First-principles data

HSE06 hybrid DFT gives a Cu(W) center in 2H-S₂W [P6₃/mmc, No. 194] (remark: this method missed its lab check) a maximum stable charge state, q_max of 0.00 e. PBEsol ΔSCF on r²SCAN+rVV10 geometries predicts that a surface In atom (bonded to 3 P, and to C of the adsorbate; 0.1 Å below the adsorbate-free surface's top heavy atom) beside reacted GaMe3 (split into C2H6Ga (on P) and CH3 (on In)) on bare InP (110) substrate (adsorbed at a surface density of 0.68 × 10¹⁴ per cm²) (remark: its lab check passed, but had no case like this; its calibration, in a metal, may not carry over; other products may be lower) has an E_B(In 3d5/2) (adsorbate-free surface E_vac = 0, calibrated to one experimental line) of 448.78 eV. scalar-relativistic LDA gives an isolated pair of neutral Na and Xe atoms (lowest electronic state found, head-on collision, by centre-of-mass energy) (remark: not checked against measurements) a r_min at 1000 eV of 0.523 Å. r2SCAN meta-GGA predicts that Co substituting for Si at the coincidence interface of B20 CoSi(001) with Ta-terminated WC-type TaN(0001) (preferred site, one antisite defect in every 1.54 nm², 8:21 surface cells coincident, 0° twist, TaN lattice strained by -0.5% and -1.5%) (remark: an idealized interface, with no sites tried inside the TaN; the host has moments that may be an artifact; the interface was relaxed in a higher electronic state) has a distance from the Co antisite atom to the nearest Ta atom of 2.36 Å, a d_min(Co-Co) from the antisite atom of 2.39 Å, a distance from the Co antisite atom to the nearest Si atom of 2.40 Å, a Bader charge of the antisite Co atom of -0.32 e, a Hirshfeld atomic magnetic moment of the Co antisite atom of 1.36 Bohr magnetons and a V_Voronoi of the Co antisite atom of 11.9 Å³.